Within PET-OMat-S (machine-learned potential), Al₆CuCo in P6̄m2, No. 187 is found to have a heat of formation of -0.17 eV/atom.
Within LDA, WHfCSi in R3m (on the lattice of WTiCSi) is found to have a near-Fermi-level density of states (DOS, window half-width ≈ 0.2 eV) of 0.521 states/eV per atom and a mean magnitude of the group velocity on the Fermi surface of 4.122 10⁵ m/s.
zinc-blende Si₀.₅Ge₀.₅ was studied in PBE, where its heat of formation equals 0.05 eV/atom.
ordered Cd₀.₅Hg₀.₅S in P4̄m2, No. 115 was studied in PBE, where its cell volume per atom equals 26.6 Å³/atom.
Al₃P₂As in Imm2, No. 44 was studied in PET-OMat-S (machine-learned potential), where its cell volume per atom equals 21.7 Å³/atom.
Within PBE+D3(BJ), ordered Hf₀.₅Zr₀.₅Se₂ in P3̄m1, No. 164 (+2.4% shear strain between [1-100] and [11-20]) is found to have a lowest q = 0 optical phonon frequency ν_opt (minus sign if imaginary) of 26.45 1/cm.
Pd₁₀LaNa in P6/mmm, No. 191 was studied in PBE (remark: doubtful: it includes the strain energy of another functional's geometry), where its heat of formation equals -0.26 eV/atom.
Cu2ClI in P4mm was studied in MACE-MPA-0+D3(BJ) (machine-learned potential) (remark: without LO-TO splitting), where its top zone-centre optical mode equals 192 1/cm.
Within r²SCAN, wurtzite CdO in P63mc (+2% biaxial strain in the (0001) plane) is found to have a theoretical energy band gap of 0.21 eV. In the lab, unstrained CdO (Fm-3m) shows an optical gap of 2.1 eV (mostly optical data, may exceed electronic gap).
AlRuNbTi in F4̄3m, No. 216 (at 10 GPa) was studied in PBE, where its near-Fermi-level density of states (DOS, window half-width ≈ 0.2 eV) equals 1.225 states/eV per atom and its mean magnitude of the group velocity on the Fermi surface equals 2.592 10⁵ m/s.
Within PBEsol, SnCSi₂O₈ in P3, No. 143 (remark: doubtful: it includes the strain energy of another functional's geometry) is found to have a heat of formation of -1.96 eV/atom.
Within optB88-vdW, InCuRb₂F₆ in Fm3̄m, No. 225 is found to have a near-Fermi-level density of states (DOS, window half-width ≈ 0.2 eV) of 0.457 states/eV per atom.
Within PBEsol, MnFe2 in P-3m1 (-3% biaxial strain in the (0001) plane) is found to have a near-Fermi-level density of states (DOS, window half-width ≈ 0.2 eV) of 1.505 states/eV per atom and a mean magnitude of the group velocity on the Fermi surface of 3.164 10⁵ m/s.
Within PBEsol, cubic Laves phase Ir₂Y (+0.5% biaxial strain in the (001) plane) is found to have a near-Fermi-level density of states (DOS, window half-width ≈ 0.2 eV) of 0.597 states/eV per atom, an E_strain of 0.786 meV/atom and a direction-averaged in-plane stress σ_ip (positive for tension) of 1.482 GPa.
ZnGeN₂ in P3m1, No. 156 was studied in PET-OMat-S+D3(BJ) (machine-learned potential), where its relative energy E_rel (reference: Pna21 structure) equals 187.4 meV/atom.
A sheet of CoI₂ (on the lattice of FeI2) was studied in PBE, where its net spin moment equals 0.95 μB/atom.